crystal	system	functional	remark	result
stepped Cu(100) with a single Cu adatom and a close-packed step having Co at every second edge position	-	transition-state theory on r2SCAN+rVV10 with PBEsol's prefactor	this method missed its lab check on barriers; the added element's arrangement is assumed	rate constant k(25 °C) per path for descent of the step by hopping 0.0047 s⁻¹; rate constant k(100 °C) per path for descent of the step by hopping 4.7 s⁻¹; rate constant k(250 °C) per path for descent of the step by hopping 12000 s⁻¹; rate constant k(400 °C) per path for descent of the step by hopping 970000 s⁻¹
InGaZnO4 quenched into the amorphous state at 3 K ps⁻¹	O atom (bonded to 1 In and 2 Ga at 1.88 to 2.08 Å), quenched sample no. 8, free of defects	r2SCAN with semicore states	such values missed their lab check; a learned potential made the glass	C_Q(¹⁷O) 5.53 MHz